First-principles data

formula & space group & system & functional & result \\
\hline
CdSnZn$_{2}$O$_{4}$ & Imm2, #44 & - & MACE-MPA-0+D3(BJ) (machine-learned potential) & average volume per atom 15.1 Å^3/atom \\
YAu$_{2}$P$_{2}$ & I4/mmm, #139 & on the lattice of YNi2P2 & LAK & theoretical bandgap energy 0.00 eV \\
Zr$_{3}$TiO$_{8}$ & Amm2, #38 & at 8 GPa & HSEsol & theoretical bandgap energy 4.35 eV \\
wurtzite indium antimonide & - & - & PBE & frequency of the lowest Γ-point optical mode (negative values denote imaginary frequencies) 28.82 1/cm \\
ordered In$_{0.5}$Ga$_{0.5}$AlO$_{3}$ & R3 & +1.6% biaxial strain in (0001), no Poisson relaxation & LDA & directionally averaged hole effective mass (harmonic mean) 2.961 m_0 \\
TaSi & Pnma & - & PET-OMAD-S (machine-learned potential) & average volume per atom 15.0 Å^3/atom \\
AuZn$_{2}$ & Fm$\bar{3}$m, #225 & - & PBEsol & mean density of states in a window of roughly ±0.2 eV centred on E$_{F}$ 0.357 states/eV per atom; mean magnitude of the group velocity on the Fermi surface 11.44 10⁵ m/s \\
Li$_{2}$NbOsO$_{6}$ & R3, #146 & - & PBEsol & magnetization M 0.21 μB per atom \\